When the (021) surface of YNbB4 [Pmmm] is calculated with r²SCAN, the specific surface energy is 2.16 J/m². We ran r²SCAN on the (112) surface plane of Ni3ZnAlGe5 (nickel zinc aluminum germanide) [Immm] (no spin) and found that its specific surface energy is 0.85 J/m². We ran GGA-PBEsol on the (110) surface plane of V2H (vanadium hydride) [C222] and found that its specific surface energy is 2.53 J/m². We ran r²SCAN on the (111) surface plane of NbZn2Ga intermetallic [P4/mmm] and found that its specific surface energy is 1.72 J/m². We ran r²SCAN+rVV10 on the (100) surface of Ta5SiSb2 [I4/mcm] and found that its specific surface energy is 1.75 J/m². When the (10-1) surface of K5InSe4 [P21/c] is calculated with r²SCAN+rVV10, the specific surface energy is 0.31 J/m². When the (102) surface plane of ZnAs2 (zinc arsenide) [P21/c] is calculated with r²SCAN, the specific surface energy is 0.59 J/m². When a (01-12)-oriented Cs3Hf3Ge3TaO16 surface [R3m] is calculated with r²SCAN, the specific surface energy is 0.85 J/m². When the (11-2) surface of K4Te3S3 [P1] is calculated with r²SCAN+rVV10, the specific surface energy is 0.34 J/m². We ran r²SCAN on the (22-1) surface plane of Ba9La2Ti12O36 (barium lanthanum titanium oxide) [Cm] and found that its specific surface energy is 1.01 J/m². When the (110) surface of CaAuSn [F-43m] is calculated with r²SCAN, the specific surface energy is 0.77 J/m². We ran r²SCAN on a (211)-oriented AlGeTaO6 surface [P42nm] and found that its specific surface energy is 1.38 J/m². When the (001) surface plane of Zn3BeAl8O16 (zinc beryllium aluminum oxide) [P-4m2] is calculated with r²SCAN, the specific surface energy is 1.60 J/m². We ran r²SCAN on the (10-10) surface plane of BaGe3 (barium germanide) [P63/mmc] and found that its specific surface energy is 0.52 J/m². When the (110) surface of LuMgHf2N4 [Imma] is calculated with GGA-PBEsol, the specific surface energy is 1.44 J/m². We ran r²SCAN+rVV10 on a (230)-oriented ZnIn2GeN4 surface [Pc] (remark: may be polar) and found that its specific surface energy is 1.79 J/m². When the (111) surface plane of CuCo4InSe8 (copper cobalt indium selenide) [F-43m] (no spin) is calculated with r²SCAN (remark: may be polar), the specific surface energy is 0.83 J/m². When the (111) surface of La4Cu2O9 [Pbcn] is calculated with r²SCAN+U, the specific surface energy is 1.01 J/m². When a (331)-oriented zinc blende BAs surface is calculated with r²SCAN (remark: may be polar), the specific surface energy is 1.90 J/m². We ran r²SCAN+rVV10 on a (110)-oriented pyrochlore Sc2Si2O7 surface (remark: may be polar) and found that its specific surface energy is 2.13 J/m². When the (110) surface plane of LaMnB4 (lanthanum manganese boride) [Cmmm] is calculated with r²SCAN, the specific surface energy is 1.98 J/m². We ran r²SCAN+rVV10 on a (001)-oriented Y5GeTe4 surface [I4/m] and found that its specific surface energy is 0.63 J/m². When the (101) surface plane of Ba3Bi2O6 (barium bismuth oxide) [I4/mmm] is calculated with r²SCAN, the specific surface energy is 0.26 J/m². When the (11-22) surface plane of YAlSi (yttrium aluminum silicide) [P-6m2] is calculated with r²SCAN, the specific surface energy is 1.12 J/m². When the (30-31) surface plane of BaMg3Zn2 intermetallic [P6/mmm] is calculated with r²SCAN, the specific surface energy is 0.71 J/m². We ran r²SCAN on a (100)-oriented cubic K2Cd2(SO4)3 surface and found that its specific surface energy is 0.45 J/m². When a (0001)-oriented LiMgTi2TaC2O3 surface [R3m] is calculated with r²SCAN, the specific surface energy is 0.80 J/m². We ran r²SCAN on the (102) surface of chalcopyrite CdSnP2 [I-42d] and found that its specific surface energy is 0.73 J/m². When the (0001) surface plane of LiNbO2 (lithium niobium oxide) [P63/mmc] is calculated with r²SCAN+rVV10, the specific surface energy is 1.35 J/m². When the (111) surface plane of Na4Pd2O (sodium palladium oxide) [P4/nmm] is calculated with r²SCAN, the specific surface energy is 0.53 J/m². We ran r²SCAN+rVV10 on a (101)-oriented NaCa2SbO surface [P4/mmm] (remark: may be polar) and found that its specific surface energy is 1.54 J/m². When the (101) surface plane of CoPtSi (cobalt platinum silicide) [Pnma] is calculated with r²SCAN, the specific surface energy is 1.72 J/m².